Simulation summary

ωB97M-V/SMD//B3LYP-D4 gives aqueous Ga-As scission with OH⁻ as the etching species (Ga(OH)₂(H₂O)-AsH₂ cluster for GaAs) (1 M etchant, +2 explicit H2O, hydrolytic cleavage) (remark: this method missed its lab check; the change with temperature is unreliable; the metal has fewer neighbors than in many solids, so may react far more easily than its film; the metal may hold too few waters; ωB97M-V's barriers on metals are below measured ones) an effective activation Gibbs energy at 80 °C (maximum rise above the lowest preceding minimum, reactants included) of 89.1 kJ/mol and a log10(k_Eyring/s⁻¹) per bond at 80 °C with 1 mol/L etchant of -0.3.
PBE0-D3(BJ)//ωB97X-D3(BJ) gives the gas-phase dissociative electron attachment e⁻ + GeFCl → GeF⁻ + Cl (remark: not checked against measurements) a thermodynamic threshold energy at 0 K of 3.18 eV.
optB88-vdW//rev-vdW-DF2 predicts that CpH adsorbed on Si-terminated TaSi2(10-12) (remark: the same calculation in rev-vdW-DF2 missed its lab check on binding energies) has a harmonic Gibbs free energy of adsorption at 10 Pa and 200 °C of 0.18 eV, a harmonic Gibbs free energy of adsorption at 10 Pa and 300 °C of 0.47 eV and a harmonic Gibbs free energy of adsorption at 10 Pa and 400 °C of 0.75 eV.
hybrid DFT (HSE06) gives cubic RuLu [Pm3̄m] (structure optimized with r2SCAN) a vF (Fermi-surface average) of 9.72 ×10⁵ m/s.
harmonic transition-state theory on RPBE//rev-vdW-DF2 predicts that MoOCl₄* → MoOCl₃* + Cl* on Mo(110) with 5.3 × 10¹⁴ Cl atoms/cm² present beforehand (cell cross-section 1.12 nm^2) (remark: the layer rearranges into a higher form than its reference, and a lower one may exist; it may split as it lands) has a log10 k_fwd (s⁻¹) at 200 °C of 7.4, a log10 k_fwd (s⁻¹) at 300 °C of 8.4, a log10 k_fwd (s⁻¹) at 400 °C of 9.0 and a log10 of the backward rate constant in site⁻¹ s⁻¹ at 300 °C and unit coverages of 4.8.
RPBE//r²SCAN+rVV10 predicts that the reaction Al* + 3 F* + HCOOH(g) → Al vacancy + AlF2(HCOO)(g) + HF(g) at a top Al atom (originally bonded to 5 F) on surface site with coordination number 5 on α-AlF₃(011̄2) (1.92 nm^2 surface supercell) (remark: r2SCAN+rVV10 missed its lab check on which materials etch) has an overall reaction energy per removed atom of 3.07 eV.
transition-state theory on r²SCAN+rVV10 gives bis(ethylcyclopentadienyl)ruthenium adsorbed on a full inhibitor layer of 1,2,4-triazole (bound by triazole → C2H3N3*; 3.8 per nm²) on clean Ru(0001) surface (simulation cell cross-section 1.57 nm²) (remark: not checked against measurements; with estimated vibrations) an Ea(molecular desorption, 250 °C) in the Arrhenius rate law of 0.78 eV, a log10 of the pre-exponential for desorption of the adsorbed molecule without reaction, in s⁻¹, at 250 °C of 18.2, a log10 of the molecular desorption rate constant in s⁻¹ at 150 °C of 9.0, a log10 of the molecular desorption rate constant in s⁻¹ at 250 °C of 10.8 and a log10 of the molecular desorption rate constant in s⁻¹ at 350 °C of 12.0.
HSE06-D3(BJ)//r²SCAN+rVV10 gives the etch step *HfBr + HBr(g) → *HfBr-Br + H (on 1 O) (HBr splitting its H-Br bond; once the site has reacted with 1 HBr) on bare m-HfO₂(1̄11) surface (1.31 nm^2 surface supercell) (remark: not checked against measurements; other bonds change too; the product isn't quite the equation's) a reaction energy with the separated reactants as the zero of energy of -1.11 eV.